{"compound": "monoclinic IGZO", "space_group": "No. 10", "system": "O_i–Sn_Ga, Ga and Zn ordered in rows, charge 0, spin 1/2, about C1 symmetry, nucleus: Zn with 5 O at 1.94 to 2.14 Å, 2.14 Å from the atom with the most spin, mean of 2 alike", "method": "HSE06", "remark": "this charge is never the stable one; the isotropic part lacks core polarization", "principal ⁶⁷Zn hyperfine value (smallest in size) [MHz]": -22.9, "principal ⁶⁷Zn hyperfine value (middle in size) [MHz]": -24.7, "principal ⁶⁷Zn hyperfine value (largest in size) [MHz]": -26.0}
{"compound": "reaction of H3O⁺(aq) with the SiCN model cluster Si(NH2)3-NHSi(CH3)3 that hydrolyzes the Si–N bond", "system": "associative pathway, 3 additional explicit waters, etchant concentration 1 mol/L", "method": "PBE0-D3(BJ)/SMD//B3LYP-D4", "remark": "this method missed its lab check; the change with temperature is unreliable; probably overstates the barrier, as another protonated group would leave first; ωB97M-V's Si-N barriers are far below those from measured etch rates", "log10 of the Eyring rate per bond in s⁻¹ (80 °C, 1 mol/L of etchant)": 5.4, "log10 of the Eyring rate per bond in s⁻¹ (160 °C, 1 mol/L of etchant)": 6.6}
{"compound": "aqueous oxidation of the Si-C bond of SiF3-CH3 (a cluster model of a low-k organosilicate) by H2O2 with F⁻", "system": "1 mol dm⁻³ preassociated etchant, 3 further water molecules treated explicitly, oxidation in more than one elementary step", "method": "DLPNO-CCSD(T)/CBS//B3LYP-D4 plus ωB97M-V/SMD solvation", "remark": "this method missed its lab check; the change with temperature is unreliable", "log10 of the Eyring rate per bond in s⁻¹ (80 °C, 1 mol/L of preassociated etchant)": -8.5}
{"compound": "alpha-quartz silica", "system": "P_Si–N_O, spin-1/2 center with charge +1 and roughly C1 symmetry", "method": "PBEsol on HSE06 geometries", "net spin on all the N atoms [electrons]": 0.74, "net spin on all the O atoms [electrons]": 0.25, "net spin on all the P atoms [electrons]": 0.01, "net spin on all the Si atoms [electrons]": 0.00}